First-principles data

SrAg2SiSe2S2 (C2) by r²SCAN (remark: without LO-TO splitting) => highest Γ-point phonon frequency 508 cm-1
monoclinic LiSbS₂ (#15), holes in the valence band by r2SCAN + SOC (remark: The undoped crystal's own electrons and holes change the coefficient by 10 μV/K or more up to 10¹⁸ per cm³ at 600 K and up to 10¹⁹ at 900 K, and the second set's often at heavier doping and lower temperature too. Those values hang on the gap, and on giving electrons and holes the same relaxation time. r2SCAN usually makes a gap too narrow. HSE06 gives these bands a gap of 0.92 eV) => maximum PF/τ at room temperature 2.5 ×10¹⁰ W/(m K² s), maximum PF/τ at 600 K 7.7 ×10¹⁰ W/(m K² s), maximum PF/τ at 900 K 19 ×10¹⁰ W/(m K² s)
monoclinic Rb₂SiS₃ (#12) by r2SCAN+rVV10 => shortest Si–S bond length 2.07 Å, shortest Rb–S bond length 3.26 Å
rock salt indium(III) arsenide (#225) by r²SCAN => highest phonon energy ħω_max 21 meV